## rhodium antimonide RhSb, (001)-oriented film, about 10 Å thick
GGA-PBEsol results
lattice parameter a: 3.884 Å
unit-cell edge length b: 5.952 Å
nearest-neighbor distance averaged over all atoms: 2.588 Å
out-of-plane distance between the outermost atoms: 8.450 Å

## zincblende gallium arsenide, Ti substitutional on Ga, 1 in 16
r²SCAN results
lattice parameter a: 5.684 Å
doped-site bond distance d_avg, averaged over the 4 nearest neighbours: 2.505 Å
relative change in volume per atom: 0.780 %

## MnTeMoO6 (#18)
r2SCAN+rVV10 results
remark: not the ground state
lattice parameter a: 5.092 Å
unit-cell edge length b: 5.278 Å
unit-cell parameter c: 8.874 Å
ρ: 5.215 g/cm^3
nearest-neighbor distance averaged over all atoms: 1.851 Å
mean layer spacing: 8.873 Å

## BiInO3 (bismuth indate) (#161), Tl substitutional on In, 1 in 8
r²SCAN results
lattice parameter a: 5.883 Å
unit-cell parameter c: 14.65 Å
doped-site bond distance d_avg, averaged over the 6 nearest neighbours: 2.274 Å
relative change in volume per atom: 0.959 %

## tavorite-type HFeSO5 (C2/c)
r²SCAN results
remark: not the ground state
lattice parameter a: 7.445 Å
unit-cell edge length b: 7.169 Å
unit-cell parameter c: 7.385 Å

## RbTlI2 (R3m), Cd substituting for Tl, 1 in 7
HSE results
lattice parameter a: 5.024 Å
unit-cell parameter c: 26.20 Å
doped-site bond distance d_avg, averaged over the 6 nearest neighbours: 3.444 Å
relative change in volume per atom: -1.242 %

## IrRhCo2 (I-4m2), Fe substituting for Rh, 1 in 9
GGA-PBEsol results
remark: doubtful
lattice parameter a: 3.605 Å
unit-cell parameter c: 7.357 Å
doped-site bond distance d_avg, averaged over the 12 nearest neighbours: 2.538 Å
relative change in volume per atom: -0.643 %

## rhombohedral antimony (#166), substitutional Au atom, 3.12% Au
r²SCAN results
lattice parameter a: 4.298 Å
unit-cell parameter c: 11.57 Å
doped-site bond distance d_avg, averaged over the 6 nearest neighbours: 2.982 Å
relative change in volume per atom: -2.328 %

## Sn2Ge6SeTe7 (#1)
GGA-PBEsol results
lattice parameter a: 4.200 Å
unit-cell edge length b: 7.466 Å
unit-cell parameter c: 13.96 Å

## PtSbS (P213), Se substituting for S, 1 in 8
r²SCAN results
lattice parameter a: 6.263 Å
doped-site bond distance d_avg, averaged over the 4 nearest neighbours: 2.624 Å
relative change in volume per atom: 0.976 %

## In5AlP4Sb2 (P1)
r²SCAN results
lattice parameter a: 4.281 Å
unit-cell edge length b: 7.406 Å
unit-cell parameter c: 11.33 Å

## yttrium cobalt telluride Y7Co2Te2 (#44), P substitutional on Te (8-fold site), 1 in 6
r²SCAN results
lattice parameter a: 3.870 Å
unit-cell edge length b: 15.49 Å
unit-cell parameter c: 9.491 Å
doped-site bond distance d_avg, averaged over the 8 nearest neighbours: 3.034 Å
relative change in volume per atom: -1.734 %